gamma-Nb<sub>5</sub>Si<sub>3</sub>, Ge substitutional on Si, substituted fraction x = 1/12 / r²SCAN (remark: doubtful: the cells may differ in a second way, such as a distortion that only some of them made, so their differences needn't come from the stated change) / average bond length at the dopant site (11 nearest neighbors): 2.826 Å
Tl<sub>2</sub>TeCl<sub>2</sub>Br<sub>4</sub> (No. 12), Cd substitutional on Tl, substituted fraction x = 1/8 / r²SCAN / average bond length at the dopant site (11 nearest neighbors): 3.566 Å / atomic volume change ΔΩ/Ω<sub>0</sub>: 4.136 %
ScZrIn (No. 194), Pb substitutional on In, substituted fraction x = 1/12 / r²SCAN (remark: doubtful: the cells may differ in a second way, such as a distortion that only some of them made, so their differences needn't come from the stated change) / average bond length at the dopant site (11 nearest neighbors): 3.188 Å
Ba<sub>2</sub>PN<sub>3</sub> (No. 2), Pb substitutional on Ba (11-fold site), substituted fraction x = 1/12 / HSE (remark: doubtful: the result may have an error that comes from the set-up or the analysis) / average bond length at the dopant site (11 nearest neighbors): 3.029 Å